Q: What does DFT-r2SCAN give for CoCaS2O8 in #12?
A: The V/N is 12.3 Å^3/atom.

Task: estimate the DFT-r2SCAN result for Al3CuRh4 in #166 (under uniaxial strain of +1% in the [1-100] direction).
Answer: unit-cell parameter c 20.54 Å, density 8.799 g/cm3, average nearest-neighbour interatomic distance 2.545 Å, minimum first-shell distance around Al 2.527 Å, distance from aluminum to the furthest atom in its first coordination sphere 3.015 Å and mean lateral strain ε_lat -0.277 %

Q: What does MGGAC give for IrBO3 in R-3c?
A: The median optical excitation energy is 8.501 eV.

Q: What does DFT-HSE06 give for NiV6P in #143?
A: The theoretical E_g is 0.00 eV.